First-principles data

Within PBE0, Rb replacing Cs in CsCeCuS₃ (space group Cmcm, #63) (16.7% Rb) (remark: doubtful: the k-points may have missed a band edge, or a crossing of bands) is found to have a calculated widest gap near the Fermi level of 2.787 eV and a calculated gap between filled and empty levels of 2.787 eV. Within LDA, Zr₂NbTi₃Ge₂Si (space group Amm2, #38) (remark: doubtful: it includes the strain energy of another functional's geometry) is found to have an energy of formation of -0.8 eV/atom. P substituting for S (site 2 of 3) in La3CuGeS7 (space group P63) (1 in 14) was studied in r²SCAN, where its lattice constant a equals 10.40 Å, its lattice constant c equals 5.925 Å, its mean distance from the doped site to its nearest neighbour equals 2.206 Å and its change in volume per atom equals 0.520 %. Ru₂Co(0001) (space group P-3m1, #164) (6.3 Å film) was studied in optB88-vdW (remark: doubtful: it includes the strain energy of another functional's geometry), where its surface energy equals 2.5 J/m2. Within PBEsol+D3, Rb4SSe (space group R-3m) is found to have a calculated band gap of 1.6 eV. Within HSE, Sb substituting for Se in AgCuIn2Se4 (space group I-42m) (1 in 16) is found to have a substitution energy of 1.7 eV. Within HISS, Bi₃AsS₃(010) (space group P2₁/m, #11) (10.3 Å film) (remark: doubtful) is found to have a calculated band gap of 0.5 eV. Within optB88-vdW, CaHf₃N₄ (space group P6₃/mmc, #194) is found to have a density of states within about 0.4 eV of the Fermi level of 0.239 states/eV per atom.